Simulation summary

formula & symmetry & case & functional & volume [Å³/atom] \\
\hline
Pb5Pt2 & R-3m & - & GGA-PBEsol & 26 \\
ordered Sb2S0.5Se2.5 & C2/m & biaxially strained by -2.4% in the (001) plane & r²SCAN & 28 \\